DFT results

Q: What does r2SCAN meta-GGA give for a Rh_Al center in TiAlN2 in I41/amd (an ordered alloy)?
A: The net Bader charge of rhodium is 0.58 e, the μ(Rh) is 1.31 μ_B, the relaxation volume is 5.6 Å^3 and the shortest Rh-N interatomic distance is 2.18 Å.

Task: estimate the r2SCAN meta-GGA result for Rh interstitial in a-Zn2SiO4 (charge +1, mean over cells' lowest sites) (remark: a learned potential made the glass).
Answer: QB(Rh) 0.58 e and total spin magnetic moment 0.0 μ_B

Q: What does r2SCAN meta-GGA give for borosilicate glass with 4 B per 15 Si and one extra Rh atom (charge +1, mean over cells' lowest sites) (remark: the glass is a bond-switching model)?
A: The QB(Rh) is 0.76 e and the total spin magnetic moment is 2 μ_B.

Q: What does r2SCAN meta-GGA give for one additional Rh atom in an sp²-bonded amorphous BN network (charge +1, mean over cells) (remark: the glass is a bond-switching model; the guest binds to a flaw of the glass in some cells)?
A: The Bader charge of Rh in the initial state of the migration is 0.47 e, the total magnetization at the starting point of the migration path is 0.0 μ_B, the closest-atom distance from Rh at the starting site for migration is 2.03 Å and the strain energy of the amorphous host at the initial state of the hop is 0.25 eV.

Q: What does r2SCAN meta-GGA give for a Rh_Si center in 4H-silicon carbide in P63mc (4H polytype, charge +1, on the Si site with 4 C at 1.89 to 1.90 Å, atom: Rh with 4 C at 1.97 to 2.00 Å, part of the defect)?
A: The QTAIM atomic charge of Rh in the ground state is 0.55 e.

Task: estimate the r2SCAN meta-GGA result for Rh migration by the vacancy mechanism in WC in P-6m2 (on W's site, paired with a vacancy of W).
Answer: q_Bader(Rh) at the transition state 0.34 e, Rh magnetic moment at the saddle point 0 μ_B, saddle-point relaxation volume -0.5 Å^3, shortest Rh-C interatomic distance at the saddle point 2.20 Å and shortest Rh-W interatomic distance at the saddle point 2.82 Å

Q: What does r2SCAN on r2SCAN+rVV10 geometries give for a surface Rh atom (bonded to H and 9 Rh; level with the adsorbate-free surface's top heavy atom; one of 2 alike) beside the adsorbed product of the step OMe* → H2C=O* + H* (earlier: OMe is adsorbed alone) on pristine Rh(111) (coverage 1.01 per nm²) (remark: the product may have lower forms)?
A: The Q_Bader of Rh (ground state) is -0.01 e and the Bader charge on core-ionised Rh, counting the hole's positive charge is -0.13 e.